DFT results

- vacancy-ordered double perovskite cesium hexaiodostannate: hybrid DFT (HSE06) calculated min. direct gap 0.990 eV
- SnS2, sheet: HSEsol calculated min. direct gap 2.593 eV